Calculations on gaseous Rh(SiH3)(CO)3 (name: tricarbonyl(silyl)rhodium) with ωB97X-D3(BJ) yield a Hirshfeld charge q(Rh) of 0.11 e, a summed Hirshfeld charge of the atoms in the silyl ligand of -0.12 e, an algebraically smallest Hirshfeld charge of an individual carbon monoxide ligand of 0.00 e and a Hirshfeld charge of the most positive CO ligand of 0.01 e.
With ωB97X-D3(BJ), we obtain for gaseous Rh(CO)(NH3)⁺ (triplet, cation of: ammine(carbonyl)rhodium) (remark: a ground state's spin is unsure) a Hirshfeld charge q(Rh) of 0.56 e, a net Hirshfeld charge on coordinated CO of 0.12 e, a Hirshfeld fragment charge of the coordinated ammonia molecule of 0.32 e, a Hirshfeld spin on Rh of 1.94, a Hirshfeld spin population on the carbonyl ligand of 0.03 and a Hirshfeld spin population on coordinated ammonia of 0.03.